Computed values

α-cristobalite SiO2(101) with 4.9 OCH3 per nm², reaction SiMe3(NMe2) → SiMe3* + NMe2* (opening one of the surface's Si-O bonds; SiMe3(NMe2) = (dimethylamino)trimethylsilane), 1.63 nm² cell, gas at 10 Pa by transition-state theory on rev-vdW-DF2//r2SCAN+rVV10 (remark: this method missed its lab check on sticking probabilities; a lower path may exist; a lower, reacted state exists; the product can fall back, so it assumes a further step that takes 1 s; with estimated vibrations) → log10 of the site-normalised net rate (s⁻¹) at 150 °C, parallel reactions not considered -44.9, log10 of the site-normalised net rate (s⁻¹) at 250 °C, parallel reactions not considered -39.8, log10 of the site-normalised net rate (s⁻¹) at 350 °C, parallel reactions not considered -36.2, log10 of the site-normalised net rate (s⁻¹) at 450 °C, parallel reactions not considered -33.6